Relaxed structures from a DFT study of Ge on Y's site next to N on O's site in Y2O3 (Ia-3); on the Y site with 6 O at a mean 2.28 Å

They can include metastable forms, forms that only their symmetry keeps from distorting, and reference structures, such as a clean host or a free molecule. Many lattices were held, and may come from another functional. Learned potentials proposed many of the starting structures, and made any amorphous part.

A supercell with the defect (1 Ge, 1 N, 95 O and 63 Y atoms, charge +1, net moment 1 μB), relaxed in HSE06:
160
Lattice="0 -10.6089 -10.6089 -10.6089 10.6089 0 10.6089 0 -10.6089" pbc="T T T"
O 6.802 -6.689 -20.171
O 9.606 -9.142 -19.857
O 1.381 -1.032 -19.721
Y 7.616 -5.305 -18.562
Y -2.295 0.006 -18.573
Y 5.314 -2.651 -18.216
Y 0.008 2.645 -18.217
O 9.233 -6.349 -17.392
O 3.931 -4.257 -17.398
O 1.38 1.043 -17.391
O 6.355 -6.794 -17.287
O 1.047 -3.806 -17.286
O -1.061 -1.489 -17.298
O 6.801 -3.922 -16.953
O 3.823 -1.382 -16.956
O -1.5 1.38 -16.96
Y 7.95 -7.615 -15.911
Y -0.003 -5.298 -15.91
Y 5.308 -5.303 -15.913
Y 2.655 -2.998 -15.908
Y -2.655 -2.301 -15.907
Y -0.003 0.001 -15.905
Y 2.651 2.303 -15.903
O 3.823 -6.708 -14.854
O -1.49 -3.91 -14.87
O 9.115 -3.932 -14.853
O 1.484 -1.381 -14.867
O -3.89 1.377 -14.858
O 4.261 -3.822 -14.527
O -4.279 -1.491 -14.524
O 6.371 -1.486 -14.525
O 1.041 1.487 -14.526
O -1.048 3.812 -14.529
O 6.676 -6.362 -14.409
O 1.379 -4.267 -14.41
O -1.397 -1.034 -14.417
O 3.929 1.044 -14.418
O 3.765 -9.623 -14.241
Y 5.3 -7.933 -13.58
Y -0.003 -2.647 -13.606
Y -2.307 -5.296 -13.255
Y 2.999 -5.303 -13.26
Y -3.021 0.005 -13.252
Y 2.304 0.001 -13.256
Y 7.623 0.001 -13.256
Y -2.315 5.292 -13.257
Ge -7.982 0.025 -13.185
Y 0.015 -7.96 -12.996
Y -5.31 -2.663 -12.92
Y 5.306 -2.648 -12.912
Y -0.002 2.65 -12.907
O -6.802 -0.901 -12.163
O 1.397 -6.425 -12.096
O 6.679 -4.258 -12.09
O -3.936 -4.238 -12.105
O 3.929 -1.041 -12.092
O -1.393 1.043 -12.094
O 1.378 4.271 -12.1
O 1.788 -9.461 -12.028
O 4.276 -6.778 -11.974
O -1.042 -3.815 -11.983
O 1.044 -1.486 -11.987
O -4.269 1.501 -11.975
O 6.376 1.489 -11.986
O 4.259 3.829 -11.983
O -1.072 6.776 -11.988
O -1.482 -6.684 -11.659
O 3.809 -3.924 -11.653
O -3.876 -1.375 -11.649
O 6.804 -1.377 -11.649
O 1.489 1.385 -11.647
O -1.49 3.921 -11.644
Y 0.008 10.535 -10.652
Y 2.704 -7.616 -10.624
Y -5.296 -5.304 -10.599
Y 0.003 -5.321 -10.613
Y 5.307 -5.288 -10.6
Y -2.652 -2.997 -10.603
Y -7.99 -2.32 -10.59
Y 2.652 -2.303 -10.607
Y -5.299 0.033 -10.572
Y -0.001 0.001 -10.606
Y 5.313 0.003 -10.604
Y -2.648 2.312 -10.598
Y 7.986 2.306 -10.611
Y 2.655 3.002 -10.602
Y -0.003 5.298 -10.598
Y -2.661 7.606 -10.604
O 1.492 -3.935 -9.557
O -1.495 -1.381 -9.56
O -6.812 1.383 -9.556
O 3.823 1.386 -9.551
O -3.818 3.931 -9.553
O 1.489 6.684 -9.551
O -1.47 9.234 -9.59
O -6.343 -1.484 -9.25
O 1.067 -6.832 -9.25
O -4.252 -3.816 -9.225
O 4.264 -1.488 -9.22
O -1.05 1.492 -9.221
O 1.045 3.816 -9.23
O -4.263 6.803 -9.217
O -1.372 -4.265 -9.121
O 1.382 -1.048 -9.123
O -3.935 1.047 -9.109
O 6.7 1.047 -9.115
O -6.696 4.249 -9.135
O 3.933 4.261 -9.114
O -1.382 6.357 -9.113
Y 0.008 -2.648 -8.296
Y 5.314 2.649 -8.292
Y -5.303 2.661 -8.288
Y -0.001 7.956 -8.295
Y 2.3 -5.308 -7.954
Y 2.994 0.005 -7.96
Y 2.315 5.311 -7.955
Y -7.61 -0.003 -7.939
Y -2.295 -0.005 -7.946
Y -2.996 5.309 -7.948
Y -0.001 2.658 -7.61
Y -5.308 7.954 -7.607
O -3.913 -1.046 -6.789
O 1.375 1.03 -6.815
O -1.379 4.261 -6.789
O -6.69 6.351 -6.774
O -3.952 9.582 -6.777
O 1.061 -3.792 -6.659
O -1.015 -1.472 -6.665
O -6.346 1.491 -6.678
O -4.258 3.815 -6.679
O 4.261 1.48 -6.636
O 1.497 3.942 -6.37
O 3.777 -1.383 -6.331
O -1.498 1.383 -6.339
O -9.121 3.93 -6.347
O -3.82 6.69 -6.345
Y -0.003 -5.296 -5.298
Y -2.632 -2.304 -5.301
Y -5.294 0.001 -5.297
Y -0.022 0.097 -5.262
Y 2.599 2.339 -5.313
Y -2.653 3.01 -5.293
Y -5.297 5.289 -5.296
Y -7.903 7.591 -5.276
Y -5.323 10.577 -5.305
O -3.803 1.38 -4.25
O -6.805 3.927 -4.248
O 0.882 1.733 -4.134
O -1.079 3.858 -3.908
O -6.326 6.771 -3.919
O -1.34 -1.054 -3.803
N 1.848 -1.102 -3.841
O -3.934 4.259 -3.806
O -9.225 6.424 -3.805
Y -5.302 2.651 -2.989
Y -0.031 -2.671 -2.922
Y -7.608 5.308 -2.639
O -1.32 1.047 -1.5
O -9.628 8.973 -1.286
O -6.784 6.723 -1.048
